DFT results

We ran r2SCAN+rVV10 on the ligand transfer F* + AlCl3 → Cl* + AlFCl2, which hands Cl to a top Si atom (originally bonded to 3 O and 1 F) on SiO2(101) (α-cristobalite) with 4.9 F nm⁻² (1.63 nm² supercell) and found that its new Cl–Si bond length in the product is 2.01 Å. When the reaction SiH2Cl* → SiH2* + Cl* (decomposition of an adsorbed fragment; the group's Cl moves to a surface Si atom that is three or more bonds from its site, and its Si atom bonds to a surface Si atom that is two bonds from its site) at the two atoms of one dimer (Ge-SiH2Cl and Ge-Cl) on (001)-(2×1) surface of Si, clean away from the reaction site (2.36 nm² supercell) is calculated with r2SCAN+rVV10 (remark: a state with two lone dangling bonds may have a lower, spin-polarized form), the length of the newly formed Cl-Si bond in the product is 2.08 Å and the bond distance of the new Si-Si bond in the product state is 2.40 Å.